Simulation summary

* AuSnU (11-20) surface in No. 194, t_film = 7.5 Å: DFT-r2SCAN average DOS within approximately ±0.2 eV of the Fermi level 0.788 states/eV per atom, spin polarization near EF 42.89 %, maximum local spin moment 2.719 μB
* Mg5Zn (11-20) surface in No. 187, t_film = 9.4 Å: DFT (LDA) (remark: doubtful) average DOS within approximately ±0.2 eV of the Fermi level 0.435 states/eV per atom
* AuCuSn (110) surface in No. 216, t_film = 8.6 Å: DFT-HSE06 (remark: doubtful) average DOS within approximately ±0.2 eV of the Fermi level 0.279 states/eV per atom
* Nb5Ta6 (100) surface in No. 12, t_film = 5.9 Å: HISS average DOS within approximately ±0.2 eV of the Fermi level 0.842 states/eV per atom
* BaNi2Si in No. 166: WC average DOS within approximately ±0.2 eV of the Fermi level 0.763 states/eV per atom, mean Fermi velocity ⟨vF⟩ 3.996 10⁵ m/s
* Hf2N (dihafnium nitride) in No. 164, (10-10) surface plane, t_film = 13.9 Å: r2SCAN+SOC average DOS within approximately ±0.2 eV of the Fermi level 0.821 states/eV per atom
* AgPtScZn (110) surface in No. 216, t_film = 4.5 Å: r2SCAN+rVV10+SOC average DOS within approximately ±0.2 eV of the Fermi level 0.638 states/eV per atom
* BaCd in No. 221: DFT (LDA) average DOS within approximately ±0.2 eV of the Fermi level 0.746 states/eV per atom, mean Fermi velocity ⟨vF⟩ 6.027 10⁵ m/s
* Hf2PdH2 in I4/mmm, (101) surface, 9.2 Å film: DFT-HSE06 average DOS within approximately ±0.2 eV of the Fermi level 0.413 states/eV per atom
* TlSe-type In0.5Ga0.5Se (100) surface, t_film = 12.2 Å: DFT-PBEsol average DOS within approximately ±0.2 eV of the Fermi level 0.165 states/eV per atom
* Ag3Au3Mg2 (100) surface in No. 71, t_film = 9.6 Å: optB88-vdW (remark: doubtful) average DOS within approximately ±0.2 eV of the Fermi level 0.324 states/eV per atom
* CeRuSn (001) surface in No. 12, t_film = 14.4 Å: DFT-r2SCAN (remark: doubtful: the average over energy may be far from the value at the Fermi level itself, and can even change the other way) average DOS within approximately ±0.2 eV of the Fermi level 0.898 states/eV per atom
* As5PSc6 (010) surface in No. 12, t_film = 11.4 Å: SG4 average DOS within approximately ±0.2 eV of the Fermi level 0.251 states/eV per atom
* InRuZr6 (10-10) surface in No. 148, t_film = 4.7 Å: DFT-r2SCAN average DOS within approximately ±0.2 eV of the Fermi level 1.104 states/eV per atom
* AuCo2Sc4 (0001) surface in No. 166, t_film = 21.3 Å: DFT-r2SCAN average DOS within approximately ±0.2 eV of the Fermi level 0.558 states/eV per atom
* Ca2Mg4Zn (0001) surface in No. 166, t_film = 7.4 Å: DFT-r2SCAN (remark: doubtful) average DOS within approximately ±0.2 eV of the Fermi level 0.545 states/eV per atom
* Cu2GaMg3Y3 in No. 189: DFT (LDA) (remark: doubtful) average DOS within approximately ±0.2 eV of the Fermi level 0.689 states/eV per atom
* FeNi (101) surface in No. 141, t_film = 12.5 Å: rev-vdW-DF2 average DOS within approximately ±0.2 eV of the Fermi level 1.183 states/eV per atom, spin polarization near EF -72.50 %, maximum local spin moment 2.828 μB
* PdTl2 (101) surface in No. 140, t_film = 6.5 Å: r2SCAN+SOC average DOS within approximately ±0.2 eV of the Fermi level 0.467 states/eV per atom
* Hf3Zn2 in No. 123: r2SCAN+SOC average DOS within approximately ±0.2 eV of the Fermi level 0.545 states/eV per atom
* CoPd2Ni in R3m, (11-20) surface, 6.6 Å film: DFT-r2SCAN average DOS within approximately ±0.2 eV of the Fermi level 0.747 states/eV per atom, spin polarization near EF -56.97 %, maximum local spin moment 2.234 μB
* AgGaSc, (100)-oriented film, film thickness ca. 9 Å, Miller–Bravais indices {11-20} in the hexagonal parent, Pd substitution at the outermost Ag positions: HSE03 average DOS within approximately ±0.2 eV of the Fermi level 0.594 states/eV per atom
* Ga2MoNb2 (100) surface in No. 127, t_film = 10.1 Å: optB88-vdW average DOS within approximately ±0.2 eV of the Fermi level 0.748 states/eV per atom
* Mg3La3Pd2In in P-62m, (10-10) surface, 6.5 Å film: DFT-HSE06 average DOS within approximately ±0.2 eV of the Fermi level 0.548 states/eV per atom